DFT results

According to r2SCAN+rVV10, the hexagonal Ni2HfSb (10-12) surface (P63/mmc, hexagonal) (spin polarisation off) has a surface energy of 1.93 J m⁻².
At the DFT-r2SCAN level, the tetragonal TaSe4 (100) surface (P4/mcc, tetragonal) shows a surface energy of 0.05 J m⁻².
According to DFT-r2SCAN, the CaAl2O4-II (110) surface has a surface energy of 1.50 J m⁻².
According to DFT-r2SCAN, the tetragonal ZnGeTeO6 (111) surface (P42nm, tetragonal) (remark: may be polar) has a surface energy of 1.32 J m⁻².
At the r2SCAN+rVV10 level, the monoclinic RhGa15Ge4Sb8Te4 (110) surface (Cm, monoclinic) shows a surface energy of 0.74 J m⁻².
According to DFT-r2SCAN, a (100) slab of anhydrite (CaSO4) has a surface energy of 0.35 J m⁻².
According to r2SCAN+rVV10, the monoclinic Th3OsTe2 (021) surface (C2/m, monoclinic) has a surface energy of 1.12 J m⁻².
According to DFT-r2SCAN, the (411) surface of Pd8Al (I4/mmm) has a surface energy of 1.67 J m⁻².
At the DFT-r2SCAN level, the orthorhombic BiAlO3 (001) surface (Pcca, orthorhombic) shows a surface energy of 0.71 J m⁻².
According to r2SCAN+rVV10, the orthorhombic GaSeCl (010) surface (Pnnm, orthorhombic) has a surface energy of 0.12 J m⁻².
According to DFT-r2SCAN, the CsCl-type ScAg (111) surface has a surface energy of 1.35 J m⁻².
At the DFT-r2SCAN level, the monoclinic Sr2GaSnN (012) surface (P21/m, monoclinic) shows a surface energy of 0.62 J m⁻².
At the DFT-r2SCAN level, the tetragonal Cu2InAlSe4 (102) surface (I-4, tetragonal) shows a surface energy of 0.50 J m⁻².
According to DFT-r2SCAN, the (110) surface of monoclinic Li2ZrO3 (C2/c) has a surface energy of 0.98 J m⁻².
At the DFT-r2SCAN level, the orthorhombic BaPd2Zn2 (133) surface (Fddd, orthorhombic) shows a surface energy of 0.81 J m⁻².
According to DFT-r2SCAN, the (110) surface of Heusler LiAg2Sn (Fm-3m) has a surface energy of 0.69 J m⁻².
According to DFT-r2SCAN, the (103) surface of NiCuZn2 (P4/mmm) (no spin) (remark: perhaps lowered by a distortion) has a surface energy of 1.46 J m⁻².
At the DFT-r2SCAN level, the (110) surface of SrPd2Zn2 (I4/mmm) shows a surface energy of 0.98 J m⁻².
According to r2SCAN+rVV10, the monoclinic AgCdInSe3 (51-2) surface (Cm, monoclinic) has a surface energy of 0.46 J m⁻².
According to r2SCAN+rVV10, the orthorhombic CsI7 (110) surface (Cmcm, orthorhombic) has a surface energy of 0.09 J m⁻².
At the DFT-r2SCAN level, the monoclinic Th3Pd2Si4 (112) surface (C2/m, monoclinic) shows a surface energy of 1.33 J m⁻².
According to r2SCAN+U, the tetragonal Ca2MnF6 (103) surface (I4/mmm, tetragonal) has a surface energy of 0.47 J m⁻².
According to rev-vdW-DF2, the trigonal Y3C2 (0001) surface (P-3m1, trigonal) has a surface energy of 0.61 J m⁻².
At the r2SCAN+rVV10 level, the tetragonal InSb2Se (201) surface (P4/mmm, tetragonal) shows a surface energy of 0.41 J m⁻².